Calculated properties

| Crystal | Case | Functional | Remark | Result |
|---|---|---|---|---|
| a-Si3N4 surface bearing 4.3 NH2 groups and 4.3 NH groups per nm² | RuO4 adsorbed on a full inhibitor layer of HCOOH (bound by HCOOH + NH2* → CHO2* + NH3; 4.3 per nm²), supercell area of 1.16 nm² | transition-state theory on HSE06-D3(BJ)//r2SCAN+rVV10 | not checked against measurements; one patch of a glass that a learned potential made; the slab has a lower form; with estimated vibrations | k_B T² d ln k_des/dT for molecular desorption at 250 °C 0.40 eV; lg(k_des/s⁻¹), molecular desorption, T = 150 °C 10.6; lg(k_des/s⁻¹), molecular desorption, T = 250 °C 11.5; lg(k_des/s⁻¹), molecular desorption, T = 350 °C 12.1 |
| methylated amorphous SiO2 with 2.8 × 10¹⁴ Si-CH3/cm² and 1.4 × 10¹⁴ OH/cm² (SiOCH model) | TiBr4 adsorbed, supercell area of 1.45 nm² | transition-state theory on HSE06-D3(BJ)//r2SCAN+rVV10 | not checked against measurements; one patch of a glass that a learned potential made; the slab may have a lower form | k_B T² d ln k_des/dT for molecular desorption at 250 °C 0.65 eV; lg(k_des/s⁻¹), molecular desorption, T = 150 °C 9.7; lg(k_des/s⁻¹), molecular desorption, T = 250 °C 11.2; lg(k_des/s⁻¹), molecular desorption, T = 350 °C 12.2; lg(k_des/s⁻¹), molecular desorption, T = 450 °C 12.9 |
| bare TiN(100) surface | MoO2Br2 adsorbed on a full inhibitor layer of acetylacetone (enol) (bound by Hacac → C5H7O2* + ½ H2; 3.4 per nm²), less one molecule per cell,, supercell area of 1.78 nm² | transition-state theory on r2SCAN+rVV10 | not checked against measurements; the adsorbed precursor is ionized, so this holds only at about one per cell; with estimated vibrations | k_B T² d ln k_des/dT for molecular desorption at 400 °C 1.03 eV; base-10 logarithm of the Arrhenius A factor for non-dissociative desorption in s⁻¹ at 400 °C 17.0; lg(k_des/s⁻¹), molecular desorption, T = 250 °C 7.0; lg(k_des/s⁻¹), molecular desorption, T = 400 °C 9.3; lg(k_des/s⁻¹), molecular desorption, T = 550 °C 10.6 |
| bare Mo(110) | tricarbonyl(trimethylenemethane)ruthenium adsorbed on a full inhibitor layer of trimethoxy(propyl)silane (bound by Si(nPr)(OMe)3 → SiC5H13O2* + CH2O* + ½ H2; 2.0 per nm²), less one molecule per cell,, 1.54 nm² cell | transition-state theory on optB88-vdW//r2SCAN+rVV10 | not checked against measurements; the adsorbed molecule has taken so much charge that it has all but reacted; with estimated vibrations | k_B T² d ln k_des/dT for molecular desorption at 250 °C 4.86 eV; lg(k_des/s⁻¹), molecular desorption, T = 150 °C -38.1; lg(k_des/s⁻¹), molecular desorption, T = 250 °C -27.0; lg(k_des/s⁻¹), molecular desorption, T = 350 °C -19.5 |
| amorphous Al2O3 film surface with an areal OH density of 7.2/nm² | MoO2Cl2 adsorbed on a full inhibitor layer of butyltrihydroxysilane (bound by Si(nBu)(OH)3 + OH* → SiC4H11O3* + H2O; 3.6 per nm²), supercell area of 1.11 nm² | transition-state theory on optB88-vdW//r2SCAN+rVV10 | not checked against measurements; one patch of a glass that a learned potential made; the slab has a lower form; with estimated vibrations | k_B T² d ln k_des/dT for molecular desorption at 400 °C 0.70 eV; lg(k_des/s⁻¹), molecular desorption, T = 250 °C 10.5; lg(k_des/s⁻¹), molecular desorption, T = 400 °C 12.1; lg(k_des/s⁻¹), molecular desorption, T = 550 °C 13.0 |
| clean copper (100) surface | tetrakis(ethylmethylamido)hafnium adsorbed, supercell area of 1.01 nm² | transition-state theory on r2SCAN+rVV10 | crowded by its periodic images | k_B T² d ln k_des/dT for molecular desorption at 250 °C 2.16 eV; base-10 logarithm of the Arrhenius A factor for non-dissociative desorption in s⁻¹ at 250 °C 22.7; lg(k_des/s⁻¹), molecular desorption, T = 150 °C -3.0; lg(k_des/s⁻¹), molecular desorption, T = 250 °C 1.9; lg(k_des/s⁻¹), molecular desorption, T = 350 °C 5.2; lg(k_des/s⁻¹), molecular desorption, T = 450 °C 7.6 |
| bare W(110) | Hf(NO3)4 adsorbed on a full inhibitor layer of aniline (bound by aniline → C6H6N* + ½ H2; 2.0 per nm²), less one molecule per cell,, 1.48 nm² cell | transition-state theory on rev-vdW-DF2//r2SCAN+rVV10 | not checked against measurements; the adsorbed precursor is ionized, so this holds only at about one per cell; with estimated vibrations | k_B T² d ln k_des/dT for molecular desorption at 250 °C 0.67 eV; lg(k_des/s⁻¹), molecular desorption, T = 150 °C 9.7; lg(k_des/s⁻¹), molecular desorption, T = 250 °C 11.2; lg(k_des/s⁻¹), molecular desorption, T = 350 °C 12.2 |
| amorphous HfO2 with 6.7 OH per nm² | (cyclopentadienyl)tris(dimethylamido)hafnium adsorbed on a full inhibitor layer of pyrrole (bound by pyrrole + OH* → C4H4N* + H2O; 3.3 per nm²), less one molecule per cell,, 1.19 nm² cell | transition-state theory on ωB97M-V//r2SCAN+rVV10 | not checked against measurements; one patch of a glass that a learned potential made; with estimated vibrations | k_B T² d ln k_des/dT for molecular desorption at 250 °C 1.38 eV; lg(k_des/s⁻¹), molecular desorption, T = 150 °C 2.6; lg(k_des/s⁻¹), molecular desorption, T = 250 °C 5.8; lg(k_des/s⁻¹), molecular desorption, T = 350 °C 7.9 |
| bare Ru(0001) | HfCl4 adsorbed on a full inhibitor layer of butylamine (bound by BuNH2 → C4H10N* + ½ H2; 2.5 per nm²), less one molecule per cell,, 1.57 nm² cell | transition-state theory on optB88-vdW//r2SCAN+rVV10 | not checked against measurements; with estimated vibrations | k_B T² d ln k_des/dT for molecular desorption at 250 °C 2.60 eV; lg(k_des/s⁻¹), molecular desorption, T = 150 °C -13.4; lg(k_des/s⁻¹), molecular desorption, T = 250 °C -7.5; lg(k_des/s⁻¹), molecular desorption, T = 350 °C -3.4 |
| amorphous TiO2 film surface with an areal OH density of 4.1/nm² | dichlorobis(cyclopentadienyl)hafnium adsorbed, supercell area of 1.46 nm² | transition-state theory on rev-vdW-DF2//r2SCAN+rVV10 | not checked against measurements; one patch of a glass that a learned potential made | k_B T² d ln k_des/dT for molecular desorption at 250 °C 1.05 eV; lg(k_des/s⁻¹), molecular desorption, T = 150 °C 6.4; lg(k_des/s⁻¹), molecular desorption, T = 250 °C 8.8; lg(k_des/s⁻¹), molecular desorption, T = 350 °C 10.4; lg(k_des/s⁻¹), molecular desorption, T = 450 °C 11.6 |
| hydroxylated m-ZrO2(-111), bridging OH coverage 4.5 nm⁻² | (cyclopentadienyl)trimethoxohafnium adsorbed, supercell area of 1.33 nm² | transition-state theory on ωB97M-V//r2SCAN+rVV10 | not checked against measurements; includes a rearrangement of the surface | k_B T² d ln k_des/dT for molecular desorption at 250 °C 3.63 eV; lg(k_des/s⁻¹), molecular desorption, T = 150 °C -19.4; lg(k_des/s⁻¹), molecular desorption, T = 250 °C -11.1; lg(k_des/s⁻¹), molecular desorption, T = 350 °C -5.5; lg(k_des/s⁻¹), molecular desorption, T = 450 °C -1.5 |
| bare Co(0001) | ethanol adsorbed, 0.84 nm² cell | transition-state theory on optB88-vdW//r2SCAN+rVV10 | not checked against measurements | k_B T² d ln k_des/dT for molecular desorption at 250 °C 0.59 eV; lg(k_des/s⁻¹), molecular desorption, T = 150 °C 9.0; lg(k_des/s⁻¹), molecular desorption, T = 250 °C 10.4; lg(k_des/s⁻¹), molecular desorption, T = 350 °C 11.3; lg(k_des/s⁻¹), molecular desorption, T = 450 °C 11.9 |